DFT results

HSE gives a B-for-O substitution (B_{O}) in wurtzite ZnO (space group P6₃mc, #186) (net charge +3, off-centre B in the optimised geometry, akin to an interstitial with an adjacent vacancy) (remark: from a small supercell, whose images affect the defect strongly; the force constants are rough) a radial force constant for the shortest B–O contact (counting O atoms neighbouring B or its unrelaxed site) of 23.4 eV/Å², a B–O stretching force constant for the 2nd to 3rd nearest O atoms among the neighbors of B and of its initial site of 20.2 eV/Å², a radial force constant for the shortest B–Zn contact (counting Zn atoms neighbouring B or its unrelaxed site) of 5.4 eV/Å², a spring constant for stretching between boron and the 2nd closest zinc atom adjacent to it or to its initial position of 2.1 eV/Å², a radial force constant for the 3rd to 4th shortest B–Zn contacts (counting Zn atoms neighbouring B or its unrelaxed site) of 1.9 eV/Å² and a stretching constant k(B–Zn) for the 5th nearest Zn among atoms neighboring B or its starting site of 0.7 eV/Å².